{"formula": "Cs2IF", "sg": "R-3m, rhombohedral", "xc": "r2SCAN meta-GGA", "average volume per atom [Å3/atom]": 39.9}
{"formula": "GaFe4S8(2 1 0) surface", "sg": "F-43m, cubic", "case": "non-spin-polarized", "xc": "DFT (PBEsol)", "work function [eV]": 5.28}
{"formula": "Sr3Co2O5Br2", "sg": "Imm2", "case": "element: Co", "xc": "r2SCAN+U+V (U and V by linear response)", "band gap calculated with r²SCAN+U+V [eV]": 2.51}
{"formula": "BeFeSi2(3 1 1) surface", "sg": "Fm-3m, cubic", "case": "non-spin-polarized", "xc": "r2SCAN meta-GGA", "remark": "perhaps lowered by a distortion", "specific surface energy [J m-2]": 0.20}
{"formula": "Sc4B", "sg": "Cmcm, orthorhombic", "xc": "r2SCAN meta-GGA", "crystallographic density Dx [g/cm3]": 3.08, "ΔE vs. competing phases [meV/atom]": 103, "cohesive energy per atom [eV/atom]": 4.63, "density of states at the Fermi level [per eV per atom]": 0.81}
{"formula": "BiAu8", "sg": "P4/nmm, tetragonal", "xc": "r2SCAN meta-GGA", "net spin moment [μ_B/atom]": 0.00}
{"formula": "TaWMn4Al4Si8", "sg": "Cmmm", "xc": "r2SCAN meta-GGA", "bulk elastic modulus [GPa]": 191}
{"formula": "TaMgN2", "sg": "P63/mmc, hexagonal", "xc": "r2SCAN meta-GGA", "crystallographic density Dx [g/cm3]": 9.37, "ΔE vs. competing phases [meV/atom]": 68, "cohesive energy per atom [eV/atom]": 6.11, "density of states at the Fermi level [per eV per atom]": 0.22}
{"formula": "HfNi2BaO6", "sg": "C2, monoclinic", "xc": "r2SCAN+U", "ΔHf [eV/atom]": -2.23}
{"formula": "GeTeSe", "sg": "P21/c", "experimental value": "GeTeSe (β): density 5.2 g/cm³ (phase obtained by shock compression)", "xc": "r2SCAN+rVV10", "crystallographic density Dx [g/cm3]": 5.10, "cohesive energy per atom [eV/atom]": 3.26}
{"formula": "Ni2Sb2Se5", "sg": "I4/mmm, tetragonal", "xc": "r2SCAN+rVV10", "average volume per atom [Å3/atom]": 21.4}
{"formula": "NbF3", "sg": "I4/m", "experimental value": "NbF3 (Pm-3m): density 4.02 g/cm³", "xc": "r2SCAN meta-GGA", "crystallographic density Dx [g/cm3]": 3.78, "cohesive energy per atom [eV/atom]": 5.30}
{"formula": "Rb3SbTe4", "sg": "Cmc21, orthorhombic", "xc": "r2SCAN+rVV10", "ΔHf [eV/atom]": -0.81}
{"formula": "NiFeAs", "sg": "P4/nmm, tetragonal", "case": "non-spin-polarized", "xc": "r2SCAN meta-GGA", "ΔHf [eV/atom]": 0.10}
{"formula": "In2Se3", "sg": "P-3m1", "xc": "r2SCAN+rVV10", "elastic shear modulus [GPa]": 18, "E [GPa]": 47}
{"formula": "CuBiSe2", "sg": "P3m1, trigonal", "xc": "r2SCAN+rVV10", "average volume per atom [Å3/atom]": 24.1}
{"formula": "HfCu3O5", "sg": "C2/m, monoclinic", "xc": "r2SCAN meta-GGA", "net spin moment [μ_B/atom]": 0.00}
{"formula": "Tc3Ba4O12", "sg": "R-3m, rhombohedral", "xc": "r2SCAN meta-GGA", "crystallographic density Dx [g/cm3]": 6.59, "cohesive energy per atom [eV/atom]": 5.60}
{"formula": "Th2Mn3Al", "sg": "R-3m", "case": "(01-15) surface", "xc": "r2SCAN meta-GGA", "specific surface energy [J m-2]": 1.37}
{"formula": "CaCl2", "sg": "Fm-3m", "xc": "r2SCAN meta-GGA", "elastic shear modulus [GPa]": 15, "E [GPa]": 40}
{"formula": "BiNa2KO4", "sg": "P2/c, monoclinic", "xc": "r2SCAN+rVV10", "average volume per atom [Å3/atom]": 14.8}
{"formula": "Rh2BeSiS6", "sg": "P21/c, monoclinic", "case": "non-spin-polarized", "xc": "r2SCAN+rVV10", "calculated bandgap energy [eV]": 0.58}
{"formula": "GaBi3Se6", "sg": "R-3m, rhombohedral", "xc": "r2SCAN+rVV10", "net spin moment [μ_B/atom]": 0.00}
{"formula": "Rh4Ga2FeMnO12", "sg": "Pmm2, orthorhombic", "xc": "r2SCAN+U", "average volume per atom [Å3/atom]": 10.6}